Simulation summary

At the HSE06 level, substitutional C on the Si site near the SiO2/4H-SiC(1-100) interface (depth 1.3 Å on the 4H-SiC side of interface 2, 3C+1O coordination) (remark: one site in one model; this method missed its lab check) shows a U_eff (q = 0) of 4.33 eV and a U_eff (q = -1) of -0.59 eV. According to r2SCAN, near-interface Fe_In in an a-HfO2/a-In3GaZn2O8 stack (within a-In3GaZn2O8, 0.7 Å beyond interface 2, first shell of 6 O) (remark: one site in one model; includes a wider rearrangement of the stack; not converged with the cell's size) has a U_eff (q = +1) of 0.97 eV. According to TASK, oxygen interstitial close to the amorphous HfO2/amorphous In2O3 interface (1.7 Å into the amorphous HfO2 from interface 2, bonded to 2 In + 1 O at charge +2, bonded to 2 Hf + 1 In at charge -2) (remark: one site in one model; not converged with the cell's size; its depth differs with its charge; the same calculation in HSE06 missed its lab check) has a U_eff (q = +1) of -0.25 eV. At the r2SCAN level, hydrogen interstitial close to the amorphous Al2O3/amorphous SiO2 interface (z = 3.6 Å into a-SiO2 (z = 0 at interface 1), nearest bonded atoms 1 O at q = +1 and 1 Si at q = -1) (remark: one site in one model; its depth differs with its charge; the same calculation in HSE06 missed its lab check) shows a U_eff (q = 0) of -2.97 eV. According to HSE06, V_O near the Al2O3/InAs(001) interface (In-terminated InAs) (3.2 Å into the amorphous Al2O3 from interface 2, the lower cation-terminated (001) face of InAs against Al2O3, at a site bonded to 3 Al) (remark: one site in one model; includes a wider rearrangement of the stack; a nearby site is lower; a lower state of another sort isn't counted; a lower structure may be missing; this method missed its lab check) has a U_eff (q = +1) of -2.81 eV. At the r2SCAN level, interstitial Si atom in the vicinity of the SiO2/Si3N4 interface (6.6 Å deep into amorphous Si3N4 (interface 2), Q = +4 bonded to 4 N, Q = -2 bonded to 1 H + 2 N + 1 Si) (remark: one site in one model; includes a wider rearrangement of the stack; its rebonding leaves an atom further out short of a bond; the defect moves or rebonds away from this site; not converged with the cell's size; its depth differs with its charge; the same calculation in HSE06 missed its lab check) shows a U_eff (q = 0) of 1.57 eV. According to r2SCAN, an H interstitial near where pseudomorphic Al0.25Ga0.75As meets the (001) face of GaAs (0.1 Å into GaAs from interface 1, bonded to 1 As + 1 Ga at charge +1 and to 1 Ga at charge -1) (remark: one site in one model; the same calculation in HSE06 missed its lab check) has a U_eff (q = 0) of -0.69 eV. According to TASK, near-interface N_O in an a-SiO2/a-InGaZnO4 stack (within a-SiO2, 5.5 Å beyond interface 1, first shell of 2 Si) (remark: one site in one model; the same calculation in HSE06 missed its lab check) has a U_eff (q = 0) of 1.86 eV. At the TASK level, an As vacancy near the interface of pseudomorphic In0.5Al0.5As on In0.5Ga0.5As(001) (0.7 Å into the In0.5Ga0.5As from interface 1, at a site bonded to 1 Al + 1 Ga + 2 In) (remark: one site in one model; the defect moves or rebonds away from this site; not converged with the cell's size; the same calculation in HSE06 missed its lab check) shows a U_eff (q = -2) of -0.10 eV. At the HISS level, interstitial O near the interface of HfO2 on Si(001) (0.6 Å into the Si from interface 2, the lower (001) face of Si against HfO2, bonded to 2 Si at charge +2, bonded to 2 Si at charge 0) (remark: one site in one model; the same calculation in HSE06 missed its lab check) shows a U_eff (q = +1) of -1.36 eV. At the HSE06 level, an N vacancy near the interface of Al2SiO5 on GaN(0001) (0.8 Å into the GaN from interface 2, the N face, (000-1), of GaN against Al2SiO5, at a site bonded to 3 Ga + 1 Si) (remark: one site in one model; includes a wider rearrangement of the stack; this method missed its lab check) shows a U_eff (q = +2) of -0.10 eV, a U_eff (q = +1) of 2.78 eV, a U_eff (q = 0) of -0.15 eV and a U_eff (q = -1) of 0.88 eV. At the HISS level, Cu on Ga's site near the interface of amorphous Al2O3 on amorphous InGa3Zn2O8 (0.4 Å into the amorphous InGa3Zn2O8 from interface 1, at a site bonded to 4 O) (remark: one site in one model; includes a wider rearrangement of the stack; not converged with the cell's size; its depth differs with its charge) shows a U_eff (q = +2) of 1.39 eV and a U_eff (q = +1) of -0.29 eV. According to DD-PBE0, interstitial O in non-crystalline In-Ga oxide of metal ratio In:Ga = 1:1 (at a site where it relaxes in charge state 0 to a peroxide ion, with O–In bonds of 2.26, 2.31 and 2.41 Å on one O and 2.16 and 2.30 Å on the other) (remark: a learned potential made the glass; not checked against measurements, and a related check on crystals missed; a single hole may be bound too weakly; one site in one model; a lower form of another sort isn't counted) has an effective Hubbard correlation energy U of the defect of -0.99 eV. According to r2SCAN, interstitial O in amorphous In-Ga oxide (In:Ga = 1:5) (at a site where it rests at charge 0 as a peroxide ion, with O bonded to Ga at 1.97 Å, Ga at 2.01 Å, and O bonded to Ga at 1.95 Å, In at 2.23 Å) (remark: a learned potential made the glass; not checked against measurements, and a related check on crystals missed; a single hole may be bound too weakly; one site in one model) has an effective Hubbard correlation energy U of the defect of -0.94 eV. At the HSE06 level, V_Ga near the interface of pseudomorphic Al0.25Ga0.75N on GaN(0001) (1.0-Å depth in Al0.25Ga0.75N relative to interface 2, where Al0.25Ga0.75N meets the (000-1) N-face of GaN, 4 bonds to N) (remark: one site in one model; the defect moves or rebonds away from this site; a broken-symmetry spin state; this method missed its lab check) shows a U_eff (q = +1) of 0.06 eV. According to HISS, oxygen interstitial close to the amorphous Al2O3/amorphous InGaZn4O7 interface (distance to interface 1 = 0.1 Å, in a-Al2O3, CN(O) = 2 at q = +2, CN(Al) = 2 and CN(Zn) = 3 at q = -2) (remark: one site in one model; includes a wider rearrangement of the stack; the defect moves or rebonds away from this site; not converged with the cell's size; the same calculation in HSE06 missed its lab check) has a U_eff (q = -1) of -0.67 eV. At the HISS level, hydrogen interstitial close to the amorphous HfO2/amorphous Al2O3 interface (z = 2.7 Å into a-HfO2 (z = 0 at interface 1), nearest bonded atoms 1 O at q = +1 and 2 Hf at q = -1) (remark: one site in one model; includes a wider rearrangement of the stack; the H stays a proton, with its electrons on the stack's own atoms; its depth differs with its charge; the same calculation in HSE06 missed its lab check) shows a U_eff (q = 0) of -2.98 eV. At the r2SCAN level, hydrogen interstitial close to the amorphous ZrO2/amorphous Al2O3 interface (z = 0.3 Å into a-Al2O3 (z = 0 at interface 2), nearest bonded atoms 1 O at q = +1 and 2 Zr at q = -1) (remark: one site in one model; the H stays a proton, with its electrons on the stack's own atoms; the same calculation in HSE06 missed its lab check) shows a U_eff (q = 0) of -2.97 eV. At the r2SCAN level, a near-interface Ga vacancy, Al2O3 on (110) In0.5Ga0.5As (site 1.0 Å inside In0.5Ga0.5As from interface 1, where the upper (110) face of In0.5Ga0.5As meets Al2O3, with 3 As and 1 O nearest neighbours) (remark: one site in one model; includes a wider rearrangement of the stack; the carrier is trapped on other atoms nearby; not converged with the cell's size; the same calculation in HSE06 missed its lab check) shows a U_eff (q = -1) of 1.14 eV and a U_eff (q = -2) of -0.33 eV. At the r2SCAN level, Al_Si near the SiO2/Al0.25Ga0.75N polar-face interfaces (1.7 Å into amorphous SiO2 from interface 1 (metal-polar Al0.25Ga0.75N(0001)/SiO2), site bonded to 4 O) (remark: one site in one model; involves a charge at which the stack's own anions bond to each other; the same calculation in HSE06 missed its lab check) shows a U_eff (q = 0) of 0.62 eV. At the HISS level, interstitial O in amorphous In-Zn oxide (In:Zn = 1:1) (at a site where it rests at charge 0 as a peroxide ion, with O bonded to Zn at 1.99 Å, Zn at 2.16 Å, In at 2.21 Å, and O bonded to Zn at 2.12 Å, Zn at 2.19 Å, In at 2.30 Å) (remark: a learned potential made the glass; not checked against measurements, and a related check on crystals missed; a single hole may be bound too weakly; one site in one model; includes a lasting rearrangement of the glass) shows an effective Hubbard correlation energy U of the defect of -0.72 eV. At the TASK level, H_i near a-SiO2 on β-Ga2O3(-201) (z = 1.6 Å into a-SiO2 (z = 0 at interface 2), nearest bonded atoms 1 O at q = +1 and 1 Ga at q = -1) (remark: one site in one model; the H stays a proton, with its electrons on the stack's own atoms; its depth differs with its charge; the same calculation in HSE06 missed its lab check) shows a U_eff (q = 0) of -5.06 eV. According to r2SCAN, oxygen interstitial close to the amorphous HfO2/amorphous InGaZnO4 interface (0.0 Å into amorphous HfO2 from interface 1, bonded to 2 O at charge +2 and to 1 Ga + 1 Hf + 1 Zn at charge -2) (remark: one site in one model; includes a wider rearrangement of the stack; the defect moves or rebonds away from this site; its depth differs with its charge; the same calculation in HSE06 missed its lab check) has a U_eff (q = +1) of 0.40 eV. At the TASK level, interstitial C near the interface of amorphous HfO2 on amorphous InGaZn4O7 (0.4 Å into the amorphous HfO2 from interface 2, bonded to 3 O at charge +4, bonded to 2 O + 1 Zn at charge +2) (remark: one site in one model; not converged with the cell's size; its depth differs with its charge; the same calculation in HSE06 missed its lab check) shows a U_eff (q = +3) of -2.54 eV.